When HfCoCu4 (F-43m) is calculated with MACE-MPA-0 (machine-learned potential), the longitudinal speed of sound in a polycrystal is 4.795 km/s, the transverse speed of sound in a polycrystal is 2.454 km/s and the elastic Debye temperature is 346.9 K.
We ran DFT-PBEsol on TiPdGe (P-6m2) and found that its longitudinal speed of sound in a polycrystal is 5.510 km/s, its transverse speed of sound in a polycrystal is 2.812 km/s and its elastic Debye temperature is 379.9 K.